Simulation summary

When near-interface V_O, monoclinic HfO<sub>2</sub>(001) on amorphous SiO<sub>2</sub> (2.6 Å into the monoclinic HfO2 from interface 2, at a site bonded to 4 Hf, Fermi level at the VBM of monoclinic HfO2, against O2 molecules) is calculated with HSE06 (remark: one site in one model; not checked against measurements), the formation energy of the defect with charge q = +2 is -1.47 eV, the formation energy of the defect with charge q = +1 is 2.37 eV and the formation energy of the defect with charge q = 0 is 6.39 eV.

We ran DD-PBE0 on chlorine substituting for oxygen in amorphous InGaZnO<sub>4</sub> (on the site of the oxygen atom that had bonds of 1.82, 2.01 and 2.11 Å to Ga, Zn and In, E<sub>F</sub> at the bottom of the conduction band, with respect to ½Cl<sub>2</sub> and ½O<sub>2</sub>) (remark: a learned potential made the glass; not checked against measurements; one site in one model; the ion has left its site, so it's more like an interstitial near a neutral vacancy) and found that its formation energy at charge -1 is 2.51 eV.

We ran rev-vdW-DF2 on CH<sub>3</sub>C(CH<sub>2</sub>)C(CH<sub>3</sub>)CH<sub>3</sub> on Ru/Si-terminated RuSi(110) (CsCl prototype) (remark: this method missed its lab check) and found that its formation energy referenced to gas-phase CH<sub>4</sub> and H<sub>2</sub> is 4.11 eV.

We ran optB88-vdW//rev-vdW-DF2 on SiOH adsorbed on Mo(110) (remark: the same calculation in rev-vdW-DF2 missed its lab check) and found that its formation energy (gas-phase references: H<sub>2</sub>O, SiH<sub>4</sub>, H<sub>2</sub>) is -2.22 eV.

We ran optB88-vdW//rev-vdW-DF2 on cyclic CCCH<sub>2</sub>CH<sub>2</sub>CCCH<sub>2</sub>CH adsorbed on the Ir(111) surface (remark: the same calculation in rev-vdW-DF2 missed its lab check) and found that its formation energy referenced to gas-phase CH<sub>4</sub> and H<sub>2</sub> is 7.21 eV.

We ran r2SCAN+rVV10//rev-vdW-DF2 on SiC(CH<sub>3</sub>)(NCH<sub>3</sub>)<sub>2</sub> on Ru(10-11) (remark: the same calculation in rev-vdW-DF2 missed its lab check) and found that its formation energy relative to CH<sub>4</sub>(g), NH<sub>3</sub>(g), SiH<sub>4</sub>(g) and H<sub>2</sub>(g) is 1.63 eV.

When an interstitial N2 molecule in amorphous In-Ga-Zn oxide (In:Ga:Zn = 1:4:1) (at a site beside a void where it rests at charge 0 as an N2 molecule, with N bonded to Zn at 2.44 Å, and N bonded to no metal, Fermi level at the conduction band minimum, against N2 gas) is calculated with HSE06 (remark: a learned potential made the glass; not checked against measurements; without dispersion; one site in one model), the formation energy at charge 0 is 1.12 eV.

We ran optB88-vdW//rev-vdW-DF2 on Ni(tmeda) adsorbed on Ni/Si-terminated NiSi(111) (tmeda: tetramethylethylenediamine) (remark: the same calculation in rev-vdW-DF2 missed its lab check) and found that its energy of formation from Ni(s), CH<sub>4</sub>(g), NH<sub>3</sub>(g) and H<sub>2</sub>(g) is 3.00 eV.

We ran rev-vdW-DF2 on WCl<sub>2</sub> on W(110) (remark: this method missed its lab check) and found that its formation energy, ΔE<sub>form</sub>, using solid W, HCl gas and H<sub>2</sub> gas as references is -2.72 eV.

We ran r2SCAN+rVV10//rev-vdW-DF2 on atomic O adsorbed on Al/Ni-terminated NiAl(110) precovered with 8.5 CO per nm² (slab cell with a surface area of 0.94 nm²) (remark: the same calculation in rev-vdW-DF2 missed its lab check on clean surfaces; the surface itself rearranges) and found that its formation energy referenced to gas-phase H<sub>2</sub>O and H<sub>2</sub> is -1.00 eV and its ΔΔE_ads vs. clean surface (positive = weaker binding) is -0.17 eV.

We ran rev-vdW-DF2 on TiHI3 adsorbed on Al-terminated Al3Ti(110) (remark: this method missed its lab check) and found that its formation energy, ΔE<sub>form</sub>, using solid Ti, HI gas and H<sub>2</sub> gas as references is -5.86 eV.

When OBO adsorbed on Rh(111) is calculated with optB88-vdW//rev-vdW-DF2 (remark: the same calculation in rev-vdW-DF2 missed its lab check), the formation energy (gas-phase references: H<sub>2</sub>O, BH<sub>3</sub>, H<sub>2</sub>) is -2.51 eV.

When Al(N(CH3)2)Cp adsorbed on Al-terminated Al3Ta(110) is calculated with RPBE//rev-vdW-DF2 (remark: the same calculation in rev-vdW-DF2 missed its lab check), the energy of formation from Al(s), CH<sub>4</sub>(g), NH<sub>3</sub>(g) and H<sub>2</sub>(g) is 7.94 eV.

When interstitial oxygen near the interface between amorphous Al<sub>2</sub>O<sub>3</sub> and the underlying amorphous InGaZn<sub>4</sub>O<sub>7</sub> (2.5 Å into the amorphous InGaZn4O7 from interface 2, bonded to 3 In at charge 0, bonded to 3 In at charge -2, Fermi level at the VBM of amorphous InGaZn4O7, against O2 molecules) is calculated with HISS (remark: one site in one model; not checked against measurements), the formation energy of the defect with charge q = -1 is 3.54 eV.

When N on O's site in amorphous Ga-Zn oxide (Ga:Zn = 1:5) (at an O site originally bonded to Ga at 1.82 Å, Ga at 1.84 Å, Zn at 1.98 Å, Fermi level at the conduction band minimum, against ½N2 and ½O2) is calculated with r2SCAN (remark: a learned potential made the glass; not checked against measurements, and a related check on crystals missed; one site in one model), the formation energy at charge -1 is 3.77 eV.

When CH3N adsorbed on Si/Ti-terminated Ti5Si3(0001) is calculated with optB88-vdW//rev-vdW-DF2 (remark: the same calculation in rev-vdW-DF2 missed its lab check; the program warned about an electronic state), the formation energy (gas-phase references: CH<sub>4</sub>, NH<sub>3</sub>, H<sub>2</sub>) is -1.37 eV.

When RhCp(CO) adsorbed on Al/Rh-terminated RhAl(110) is calculated with RPBE//rev-vdW-DF2 (remark: the same calculation in rev-vdW-DF2 missed its lab check), the energy of formation from Rh(s), CH<sub>4</sub>(g), H<sub>2</sub>O(g) and H<sub>2</sub>(g) is 7.55 eV.

When CHC(C)O on Cu(111) is calculated with r2SCAN+rVV10//rev-vdW-DF2 (remark: the same calculation in rev-vdW-DF2 missed its lab check), the formation energy (gas-phase references: CH<sub>4</sub>, H<sub>2</sub>O, H<sub>2</sub>) is 7.31 eV.

We ran HISS on an interstitial N2 molecule in amorphous In-Ga oxide (In:Ga = 2:1) (at a site beside a void where it rests at charge 0 as an N2 molecule, with N bonded to no metal, and N bonded to no metal, Fermi level at the conduction band minimum, against N2 gas) (remark: a learned potential made the glass; not checked against measurements; without dispersion; one site in one model) and found that its formation energy at charge 0 is 1.90 eV.

We ran optB88-vdW//rev-vdW-DF2 on TiHF3 adsorbed on Al-terminated γ-TiAl(110) (remark: the same calculation in rev-vdW-DF2 missed its lab check) and found that its formation energy, ΔE<sub>form</sub>, using solid Ti, HF gas and H<sub>2</sub> gas as references is -6.88 eV.

When CH<sub>3</sub>C(CH<sub>2</sub>)NCHCNC adsorption on Ni-terminated δ-Ni<sub>2</sub>Si(100), axes ordered b < a < c is calculated with r2SCAN+rVV10//rev-vdW-DF2 (remark: the same calculation in rev-vdW-DF2 missed its lab check), the formation energy (gas-phase references: CH<sub>4</sub>, NH<sub>3</sub>, H<sub>2</sub>) is 8.81 eV.

We ran r2SCAN on an interstitial N<sub>2</sub> molecule in 1:1:4 amorphous In-Ga-Zn oxide (ratio In:Ga:Zn) (E<sub>F</sub> = E<sub>CBM</sub>, with respect to N<sub>2</sub>(g), site bordering a void, geometry at charge 0: N<sub>2</sub> molecule, one N with d(N–Zn) = 2.44 Å, the other without metal bonds) (remark: a learned potential made the glass; not checked against measurements; without dispersion; one site in one model) and found that its formation energy at charge 0 is 0.78 eV.

We ran DD-PBE0 on nitrogen substituting for oxygen in amorphous indium zinc oxide with In:Zn = 1:1 (O site, host d(O–Zn) = 1.93, 1.95, 2.18 Å and d(O–In) = 2.05 Å, E<sub>F</sub> = E<sub>CBM</sub>, μ = ½E(N<sub>2</sub>) and ½E(O<sub>2</sub>)) (remark: a learned potential made the glass; not checked against measurements, and a related check on crystals missed; one site in one model) and found that its formation energy at charge +1 is 5.45 eV and its formation energy at charge -1 is 4.07 eV.

We ran rev-vdW-DF2 on Al(acac)I adsorbed on Al/Ir-terminated IrAl(110) (acac: acetylacetonate) (remark: this method missed its lab check) and found that its formation energy E<sub>f</sub> with respect to solid aluminum and gaseous CH<sub>4</sub>, H<sub>2</sub>O, HI and H<sub>2</sub> is 0.07 eV.